r²SCAN gives a (10-10) slab of wurtzite gallium mononitride (P6_3mc) (t_film = 5.5 Å) a calculated bandgap of 2.38 eV. When bulk GaN (2H, P63mc) is measured, the band gap is 3.4 eV.
HSE06 gives SnPb2SSe2 (P3m1) a calculated Eg^dir of 0.570 eV.
PBEsol predicts that a (100) slab of zirconium(IV) oxide (P4_2/nmc) (t_film = 9.0 Å) has a surface energy γ of 1.51 J/m2. In the lab, ZrO2 (tetragonal, P42/nmc) shows a mean surface energy of 0.9 J/m² (nanostructure, surface enthalpy, nanocrystalline samples, area from XRD crystallite size, oxide melt solution calorimetry).
r²SCAN predicts that γ-titanium monoaluminide has a c-axis resistivity scaling figure of merit (ρ0λ) of 10.73 10⁻¹⁶ Ω m² and a ΔE_mix vs. Fm-3m Al and Fm-3m Ti of -488.1 meV per atom.